| formula | space group | case | theory | remark | result |
|---|---|---|---|---|---|
| Sr2ZrGeO6 | I4/m | - | HSE06 | - | calculated minimum direct energy gap 6.01 eV; calculated E_gap with SO coupling 5.98 eV |
| V4In3NiO16 | P-1 | - | r²SCAN+U | the magnetic order is undecided | largest atomic magnetic moment 1.01 Bohr magnetons; energy change from FM to the most stable non-FM ordering 0.0 meV per magnetic atom |
| Ba5Ru8O24(O2)2 | C2/m | - | r²SCAN | - | formation energy -1.60 eV atom⁻¹ |
| Y4Ca2O4TeF6 | I4/mmm | - | r²SCAN | - | rigidity modulus 50 GPa; tensile modulus 128 GPa |
| Pt50SnBi | R-3 | - | r²SCAN | - | rigidity modulus 50 GPa; tensile modulus 141 GPa |
| W7Zn | Cmme | (001) surface | RPBE | on (001), next to Zn | dissociative adsorption barrier of gas-phase H2 (RPBE) 1.52 eV; RPBE energy of the H2 dissociation transition state relative to the gas-phase molecule and clean surface 1.52 eV; RPBE dissociative adsorption energy of H2 (adjacent fragments) 0.58 eV |
| AlRuCoSi | F-43m | (110) surface, sites: 1 | RPA, on RPBE's structures | - | adsorption energy ΔE_ads of H at the random-phase approximation (RPA) level -0.47 eV |
| Zr4YC4N | I4/mmm | - | PBEsol | - | net spin moment 0.00 μB/atom |
| La2Ir | P-3m1 | (0001) surface | r²SCAN | - | electron work function 2.64 eV |
| Pt2NiHf3 | Pnma | - | r²SCAN | - | ρ 15.28 g/cm³; formation energy with respect to competing phases 38 meV/atom; crystal binding energy relative to isolated atoms 6.79 eV atom⁻¹; density of states at the Fermi level 0.67 per eV per atom |
| BeGeAs2 | I-42d | - | r²SCAN | - | ρ 4.86 g/cm³; formation energy with respect to competing phases -66 meV/atom; crystal binding energy relative to isolated atoms 3.60 eV atom⁻¹ |
| RuIrSn6 | C2221 | - | r²SCAN | - | ρ 9.52 g/cm³; crystal binding energy relative to isolated atoms 4.24 eV atom⁻¹; density of states at the Fermi level 0.427 per eV per atom |